DFT (PBEsol) predicts that HfCrIr6 (P4/mmm) has a ΔE_f of -0.48 eV atom⁻¹.